Simulation summary

[r²SCAN+rVV10] a free-standing (100) film of 6 cation layers cut from monoclinic (P21/c) Hf0.5Zr0.5O2, Hf and Zr in alternate planes, with 2 × (O replaced by 2 F) on each face per 27 Å² cell (remark: not checked against measurements; the k-mesh can miss a band edge): electron affinity (from the bulk band edge, mean of both faces) = 3.37 eV
[one-shot HSE06 on r²SCAN+rVV10 orbitals and geometries] substrate-free ZrO2 film 5 cation layers thick, cut parallel to the (-111) plane of the monoclinic P21/c crystal, substitutional NH on O sites, 4 per side per 44 Å² cell (remark: not checked against measurements; sensitive to the arrangement of H; the k-mesh can miss a band edge): electron affinity (from the bulk band edge, mean of both faces) = 0.87 eV
[r²SCAN+rVV10] unsupported 5-cation-layer (111) slab cleaved from ferroelectric o-HfO2 (Pca21), polar c axis, -3% in-plane biaxial strain, 1 OH⁻ on the P+ face and 1 H⁺ on the P− face per 42 Å² (remark: not checked against measurements; sensitive to the arrangement of H; the k-mesh can miss a band edge): electron affinity (from the bulk band edge, polarization's positive face) = 1.77 eV, electron affinity (from the bulk band edge, polarization's negative face) = 1.73 eV